First-principles data

According to PBEsol on HSE06 geometries, a Si dangling bond (backed by three Si, a model of the Pb1 centre) with added CH3 (charge 0; 0.5 Å into the amorphous SiO2 from the interface; nearest its centre are C at 0.1 Å, H at 1.1 Å and H at 1.1 Å) in a stack of (001)Si/SiO2 structure (remark: atoms' shifts narrowly missed their lab check; one small model of the interface) has an initial-state Si 2p binding-energy shift caused by the defect (one atom 4.0 Å from the defect's centre) of 0.03 eV, an initial-state O 1s binding-energy shift caused by the defect (one atom 4.0 Å from the defect's centre) of 0.02 eV, an initial-state Si 2p binding-energy shift caused by the defect (one atom 4.3 Å from the defect's centre) of 0.05 eV, an initial-state Si 2p binding-energy shift caused by the defect (one atom 4.5 Å from the defect's centre) of 0.03 eV and an initial-state O 1s binding-energy shift caused by the defect (mean over 2 atoms 4.6 Å from the defect's centre) of -0.03 eV.